First-principles data

the conversion of adsorbed Al(CH₃)₂Cl and adsorbed RuCl₄ into adsorbed Al(CH₃)₂Cl₂ and adsorbed RuCl₃ on Al-terminated RuAl(100) was studied in optB88-vdW//rev-vdW-DF2 (remark: the same calculation in rev-vdW-DF2 missed its lab check; close to its periodic image, so may depend on the cell's size; further bonds break past the saddle), where its activation energy E_a (reference: reactants adsorbed separately) equals 0.71 eV.
Within rev-vdW-DF2, the reaction CH3CH2C(O)CCHCHCH* + O* → CH3CH2C(O)CCHCHC* + OH* on Co(0001) (remark: this method missed its lab check) is found to have an activation energy E_a (reference: reactants adsorbed separately) of 1.18 eV.
Within RPBE//rev-vdW-DF2, the reaction Ru(chd)(CO)3* + O* → Ru(CO)3* + cyclo[CH(O)CH2CH2CHCHCH]* on Ru(10-15) (chd: 1,3-cyclohexadiene) (remark: the barrier may be far too high, as the path may not begin at the reactant's lowest pose; only an estimate, as no saddle converged) is found to have an activation energy E_a (reference: reactants adsorbed separately) of 2.71 eV.
Within rev-vdW-DF2, the reaction Ir(acac)(CO)2* + O* → Ir(CO)2* + CH3C(O)2CHC(CH3)O* on Ir(111) (acac: acetylacetonate) (remark: this method missed its lab check; the path may rise further; only an estimate, as no saddle converged) is found to have an activation energy E_a (reference: reactants adsorbed separately) of 1.98 eV.
Within rev-vdW-DF2, cyclo[CCH₂CH₂CHCHCHCH₂CH](ads) + O(ads) → cyclo[CCCH₂CH₂CHCHCHCH₂](ads) + OH(ads) on Rh(211) (remark: this method missed its lab check) is found to have an activation energy E_a (reference: reactants adsorbed separately) of 0.93 eV.
Within rev-vdW-DF2, the reaction N(CH3)2* + O* → CH3NCH2* + OH* on W(110) (remark: this method missed its lab check) is found to have an activation energy E_a (reference: reactants adsorbed separately) of 1.31 eV.
Within RPBE//rev-vdW-DF2, the ALD surface step BH₃* + F* → BH₂* + HF* on Mo(110) with 10.7 nm⁻² of preadsorbed F (lateral cell area: 1.12 nm²) (remark: the layer rearranges into a higher form than its reference, and a lower one may exist; the layer has a lower arrangement that the search missed) is found to have an activation energy E_a (reference: reactants adsorbed separately) of 1.86 eV.
the reaction Co(acac)* + H* → Co* + Hacac* on Si-terminated CoSi2(111) (Hacac: acetylacetone (enol), acac: acetylacetonate) was studied in r²SCAN+rVV10//rev-vdW-DF2 (remark: the same calculation in rev-vdW-DF2 missed its lab check), where its activation energy E_a (reference: reactants adsorbed separately) equals 1.01 eV.
the reaction of adsorbed TiBr₄ with adsorbed AlCl₃ to give adsorbed AlBrCl₃ and adsorbed TiBr₃ on Al-terminated γ-TiAl(110) was studied in RPBE//rev-vdW-DF2 (remark: close to its periodic image, so may depend on the cell's size; further bonds break past the saddle), where its activation energy E_a (reference: reactants adsorbed separately) equals 1.11 eV.
Within RPBE//rev-vdW-DF2, the reaction Ni(tmeda)Cl2* + H* → Ni(tmeda)Cl* + HCl* on Ni-terminated δ-Ni2Si(100) (axes b < a < c) (tmeda: tetramethylethylenediamine) (remark: only an estimate, as no saddle converged) is found to have an activation energy E_a (reference: reactants adsorbed separately) of 1.24 eV.
*NH₂ + *O → *NH + *OH on the mixed N/Ti-terminated TiN(100) surface was studied in rev-vdW-DF2 (remark: this method missed its lab check; the top lies below the separated reactants or products), where its activation energy E_a (reference: reactants adsorbed separately) equals 0.63 eV.
the MoO(OH)Br₂* + H* -> MoOBr₂* + H₂O* step on the Si-terminated tetragonal MoSi₂(112) slab was studied in optB88-vdW//rev-vdW-DF2 (remark: the same calculation in rev-vdW-DF2 missed its lab check; the surface itself rearranges; only an estimate, as no saddle converged; further bonds break past the saddle), where its activation energy E_a (reference: reactants adsorbed separately) equals 1.01 eV.
the reaction Ni(dmap)2* + H* → Ni(dmap)* + Hdmap* on Al/Ni-terminated NiAl(110) (Hdmap: 1-dimethylamino-2-propanol, dmap: 1-dimethylamino-2-propoxide) was studied in rev-vdW-DF2 (remark: this method missed its lab check; a lower path, on which other bonds change too, may exist; only an estimate, as no saddle converged), where its activation energy E_a (reference: reactants adsorbed separately) equals 0.47 eV.